Calculated properties

Q: What does rVV10 give for IrSe<sub>4</sub>Sn [C2/m, No. 12] (-1.6% biaxial strain in the (100) plane) (remark: without LO-TO splitting)?
A: The highest zone-center phonon is 204 cm⁻¹.